- cubic Sc3Al5O12 [Ia-3d, cubic]: r2SCAN0 (remark: without LO-TO splitting) ω_max(Γ) 953 cm⁻¹
- orthorhombic CoFeO(PO4) [Pnma, orthorhombic]: r2SCAN+U (remark: without scattering by spins) BTE-calculated LTC along the a axis at 300 K using r2SCAN+U 2.80 W m-1 K-1, r2SCAN+U phonon thermal conductivity in the b direction at 300 K from the Boltzmann transport equation 5.05 W m-1 K-1, κ_ph ∥ c (300 K, BTE, r2SCAN with Hubbard U) 2.95 W m-1 K-1, largest principal value of the r2SCAN+U BTE lattice thermal conductivity tensor at 300 K 5.05 W m-1 K-1, κ_l,avg (300 K, isotopically pure, BTE, r²SCAN+U) 3.62 W m-1 K-1
- hexagonal BaGa2O4 (barium gallate) [P63, hexagonal], (11-20) facet: r²SCAN surface energy 1.2 J m⁻²
- Nb2AsO6F [Imma]: r²SCAN magnetic moment 0.0 μB/atom
- monoclinic InNb3O9 [P21, monoclinic], (001) facet: r2SCAN+rVV10 surface energy 1.3 J m⁻²
- tetragonal MgGa2Te4 [I-4, tetragonal]: r2SCAN+rVV10 mass density 5.01 g/cm3, energy relative to the most stable decomposition products -5 meV per atom, cohesive energy E_c 3.13 eV atom⁻¹
- rhombohedral ordered ZnTe0.25S0.75 [R3m, rhombohedral]: HSE calculated lowest direct bandgap 1.19 eV
- KCuS [Pnma], gap: HSE06, wavelength: 589, thickness: 500: r2SCAN+rVV10 with independent particles and HSE06's gap, at 589 nm n at 589 nm (for ħω < direct E_g) 2.07, refractive-index anisotropy Δn at 589 nm (when below the direct energy gap) 0.490
- monoclinic Co7Ge3 [C2/m, monoclinic]: r²SCAN atomic volume 12 Å3/atom
- tetragonal Na2Mg5In3 [I4/mmm, tetragonal]: r2SCAN+rVV10 mass density 3.36 g/cm3, energy relative to the most stable decomposition products 25 meV per atom, cohesive energy E_c 2.04 eV atom⁻¹, N(E_F) 0.28 per eV per atom
- cubic OsSi (osmium monosilicide) [Pm-3m, cubic]: the Boltzmann equation for a metal (on r2SCAN's electron-phonon coupling, with PBEsol's spin-orbit correction) electronic mean free path ℓ at T = 300 K from r²SCAN, with any spin–orbit coupling correction included 37.8 nm, phonon contribution to the electrical resistivity at 300 K 6.96 μΩ·cm, Drude momentum relaxation time of electrons at 300 K in r2SCAN, with any spin-orbit coupling correction included 31.2 fs, r2SCAN electrical resistivity anisotropy ratio (max/min, including any SOC correction) 1.00, lowest principal value of ρ_e-ph at 300 K from r2SCAN with any correction for spin-orbit interaction 6.96 μΩ·cm
- rhombohedral HoOF (holmium oxyfluoride) [R-3m, rhombohedral], temperature: 300: GGA-PBEsol PBEsol phonon thermal conductivity in the c direction at 300 K from the Boltzmann transport equation 4.45 W m-1 K-1